Calculated properties

When intermetallic AgCuAl (Imm2) (P = 3 GPa) is calculated with GGA-PBEsol, the longest Ag–X distance (X = first-shell neighbor) is 3.213 angstrom and the volumetric change is -2.178 %.
When intermetallic CoAu2AgSn4 (P2/m) (+1% strain applied along the [010] axis) is calculated with GGA-PBEsol, the longest Ag–X distance (X = first-shell neighbor) is 2.826 angstrom and the strain averaged over the two transverse directions is -0.372 %.
We ran GGA-PBEsol on intermetallic MoAg (Cmmm) (ε_biax = -1.2% in the (010) plane) and found that its longest Ag–X distance (X = first-shell neighbor) is 2.938 angstrom and its strain perpendicular to the (010) plane is 1.786 %.
When Ag2H2PCl (Amm2) (P = 6 GPa) is calculated with PBE+D3(BJ), the longest Ag–X distance (X = first-shell neighbor) is 2.812 angstrom and the volumetric change is -14.24 %.
When elemental silver (Ag) (C2/m) (ε_biax = -2.4% in the (001) plane) is calculated with GGA-PBE, the longest Ag–X distance (X = first-shell neighbor) is 2.954 angstrom and the strain perpendicular to the (001) plane is 3.276 %.
When intermetallic Pd3Ag3Sn2 (Pmm2) is calculated with r²SCAN, the longest Ag–X distance (X = first-shell neighbor) is 3.026 angstrom.
We ran GGA-PBEsol on intermetallic CoAgCu (Imm2) (P = 1.5 GPa) and found that its longest Ag–X distance (X = first-shell neighbor) is 2.650 angstrom and its volumetric change is -0.950 %.
We ran GGA-PBEsol on intermetallic AgCu2Sn (Pmm2) (-1.5% strain applied along the [001] axis) and found that its longest Ag–X distance (X = first-shell neighbor) is 2.971 angstrom and its strain averaged over the two transverse directions is 0.556 %.
When intermetallic AgCu4Al5 (C2/m) (+3.6% strain applied along the [010] axis) is calculated with r²SCAN, the longest Ag–X distance (X = first-shell neighbor) is 2.711 angstrom and the strain averaged over the two transverse directions is -1.041 %.
We ran r²SCAN on intermetallic Ni3Ag2CuSn2 (Pmm2) and found that its longest Ag–X distance (X = first-shell neighbor) is 3.165 angstrom.
When intermetallic Mo5Ag2 (Fmmm) (ε_biax = -1.5% in the (001) plane) is calculated with r²SCAN, the longest Ag–X distance (X = first-shell neighbor) is 3.242 angstrom and the strain perpendicular to the (001) plane is 1.283 %.
When intermetallic Ag4Cu3Al (Pmm2) (ε_biax = +2% in the (100) plane) is calculated with r²SCAN, the longest Ag–X distance (X = first-shell neighbor) is 2.892 angstrom and the strain perpendicular to the (100) plane is -1.963 %.
We ran DFT-LDA on intermetallic Mo2PtAg (Pmm2) (-2.4% strain applied along the [010] axis) and found that its longest Ag–X distance (X = first-shell neighbor) is 2.847 angstrom and its strain averaged over the two transverse directions is 0.682 %.
We ran r²SCAN on intermetallic Ag3Cu3AlSn (Pm) (ε_biax = +1.2% in the (001) plane) and found that its longest Ag–X distance (X = first-shell neighbor) is 3.049 angstrom.
We ran r²SCAN on silver orthovanadate (Ag3VO4) (P-1) (ε_biax = +3% in the (001) plane) and found that its longest Ag–X distance (X = first-shell neighbor) is 2.487 angstrom and its strain perpendicular to the (001) plane is -2.980 %.
When AgCuS2 (silver copper sulfide) (P21/c) (ε_biax = +2.4% in the (001) plane) is calculated with GGA-PBE, the longest Ag–X distance (X = first-shell neighbor) is 2.567 angstrom and the strain perpendicular to the (001) plane is -2.587 %.